{"compound": "GeSiO4", "space_group": "P21", "method": "DFT-LDA", "computed smallest direct gap [eV]": 4.412}
{"compound": "Li4PbSe2I2", "space_group": "P4/mmm", "method": "GGA-PBE", "ΔHf [eV atom⁻¹]": -1.0}
{"compound": "Sn2GeSi5", "space_group": "Cm", "system": "neutral Sn vacancy (next to 1 Ge, 2 Si and 1 Sn), 32-atom cell, from the pure elements", "method": "GGA-PBE", "E_form [eV]": 2.0}
{"compound": "delta-TiH2", "system": "(1 1 1) surface, 7.7 Å film", "method": "GGA-PBE", "workfunction [eV]": 4.1}
{"compound": "cobalt nickel platinum silicide (CoNiPt6Si8)", "space_group": "Cm", "method": "revTPSS", "remark": "doubtful: it includes the strain energy of another functional's geometry", "ΔHf [eV atom⁻¹]": -0.7}
{"compound": "Pt4Se7Te", "system": "sheet", "method": "GGA-PBEsol", "a [Å]": 3.767, "b lattice parameter [Å]": 6.515, "height difference Δz between the highest and lowest atoms [Å]": 7.747}
{"compound": "Nb2ZrC3", "space_group": "P-3m1", "method": "WC", "density of states within about 0.4 eV of the Fermi energy [states/eV per atom]": 0.317}
{"compound": "In3GaTeSe3", "space_group": "P3m1", "system": "substitutional Si on the In site (Si_In) (next to 1 In and 3 Se), 16.7% Si", "method": "PBE+D3(BJ)", "remark": "doubtful", "total spin moment ms of the cell [μ_B]": 0.184, "largest local spin magnetic moment μ_spin [μ_B]": 0.042}